r2SCAN+rVV10 gives Mg-substituted Pbca Hf0.75Zr0.25O2 (antipolar orthorhombic), Mg/(all cations) = 6.25%, compensating O vacancy site fraction = 3.12% (stress-free, one quasi-random Hf23Zr7Mg2O62 cell) an effective coordination number of Mg of 5.6, a mean bond length of Mg of 2.114 Å, an effective coordination number of Hf of 6.7, a mean bond length of Hf of 2.126 Å, an effective coordination number of Zr of 6.5 and a mean bond length of Zr of 2.143 Å.